Computed values

Task: estimate the LAK on r2SCAN geometries result for a Ga atom (bonded to 4 O; 3.92 Å from the defect) at an O vacancy with one H 2.0 Å away (charge -1; as H on metal; the missing O was bonded to 2 Ga and 2 Zn; the metals nearest to the vacant site are Ga at 1.5 Å, Zn at 1.6 Å, Ga at 2.0 Å, Zn at 2.7 Å and Zn at 2.8 Å) in non-crystalline Ga-Zn oxide of metal composition Ga:Zn = 2:1 (remark: such values missed their lab check; a learned potential made the glass; metals trap two of the electrons).
Answer: ⁷¹Ga quadrupolar coupling constant C_Q -19.6 MHz

Q: What does HSE06 on r2SCAN geometries give for a Ga atom (bonded to 4 O; 2.46 Å from the defect) at interstitial H (charge +1; as a hydroxyl; nearest metals Ga at 2.4 Å, Ga at 2.5 Å, Ga at 2.5 Å, Zn at 3.0 Å and Ga at 3.1 Å) in non-crystalline Ga-Zn oxide of metal composition Ga:Zn = 5:1 (remark: such values missed their lab check; a learned potential made the glass)?
A: The ⁷¹Ga quadrupolar coupling constant C_Q is 14.2 MHz.

Q: What does LAK on r2SCAN geometries give for a Ga atom (neighbours O at 1.85, 1.92, 1.92 and 2.04 Å; H at 1.71 Å; nearest metal Ga at 2.91 Å; 1.71 Å from the defect) at interstitial H (charge -1; as H on metal; nearest metals Ga at 1.7 Å, In at 1.8 Å, Ga at 2.3 Å, In at 2.8 Å and Ga at 3.6 Å) in amorphous In-Ga oxide (In:Ga = 1:5) (remark: such values missed their lab check; a learned potential made the glass; usually not the lowest form at this charge)?
A: The ⁷¹Ga quadrupolar coupling constant C_Q is 9.5 MHz and the η (EFG) is 0.21.

Task: estimate the r²SCAN result for a Ga atom (bonded to 5 O; 3.38 Å from the defect) at an O vacancy holding two H (charge +2; as one H on metal and a hydroxyl; the missing O was bonded to 1 In, 1 Ga and 2 Zn; nearest metals Zn at 1.9 Å, Zn at 2.0 Å, Ga at 2.2 Å, In at 2.4 Å and Ga at 3.5 Å) in amorphous In-Ga-Zn-O (In:Ga:Zn = 1:4:1) (remark: such values missed their lab check; a learned potential made the glass; the structure isn't a minimum in HSE06).
Answer: ⁷¹Ga quadrupolar coupling constant C_Q -15.3 MHz and η (EFG) 0.18

Task: estimate the r²SCAN result for a Ga atom (with a share of the trapped electrons; neighbours O at 1.82, 1.88 and 1.93 Å; nearest metal Ga at 2.43 Å; 1.99 Å from the defect) at an O vacancy holding one H (charge -1; as H on metal; the missing O was bonded to 3 Ga; nearest metals Ga at 1.9 Å, Ga at 1.9 Å, Ga at 2.0 Å, Ga at 2.6 Å and Ga at 3.2 Å) in amorphous form of Ga2O3 (remark: such values missed their lab check; a learned potential made the glass; metals trap two of the electrons).
Answer: ⁷¹Ga quadrupolar coupling constant C_Q -26.5 MHz and η (EFG) 0.22

Q: What does HSE06 on r2SCAN geometries give for a Ga atom (neighbours O at 1.85, 1.89 and 1.94 Å; H at 1.56 Å; nearest metal In at 3.02 Å; 1.56 Å from the defect) at an O vacancy holding one H (charge +1; as H on metal; the missing O was bonded to 3 Ga; nearest metals Ga at 1.6 Å, Ga at 2.8 Å, Ga at 2.9 Å, In at 3.1 Å and Ga at 3.5 Å) in non-crystalline In-Ga oxide of metal composition In:Ga = 1:2 (remark: such values missed their lab check; a learned potential made the glass)?
A: The ⁷¹Ga quadrupolar coupling constant C_Q is 30.7 MHz and the η (EFG) is 0.73.

Task: estimate the r²SCAN result for a Ga atom (bonded to 4 O; 3.12 Å from the defect) at an O vacancy holding one H (charge -1; as H on metal; the missing O was bonded to 2 Ga and 1 Zn; nearest metals Ga at 1.4 Å, Ga at 2.0 Å, Zn at 2.0 Å, Ga at 3.3 Å and Ga at 3.5 Å) in non-crystalline Ga-Zn oxide of metal composition Ga:Zn = 1:1 (remark: such values missed their lab check; a learned potential made the glass; metals trap two of the electrons; includes a lasting rearrangement of the glass).
Answer: ⁷¹Ga quadrupolar coupling constant C_Q 16.3 MHz and η (EFG) 0.72

Q: What does r²SCAN give for a Ga atom (bonded to 4 O; 2.32 Å from the defect) at interstitial H (charge -1; as a hydroxyl; nearest metals Ga at 2.3 Å, Ga at 2.4 Å, In at 2.7 Å, In at 2.8 Å and In at 3.0 Å) in amorphous In-Ga-Zn-O (In:Ga:Zn = 2:3:1) (remark: such values missed their lab check; a learned potential made the glass; metals trap two of the electrons, and in HSE06 such forms are almost never as stable as charge +1; includes a lasting rearrangement of the glass)?
A: The ⁷¹Ga quadrupolar coupling constant C_Q is 7.7 MHz and the η (EFG) is 0.12.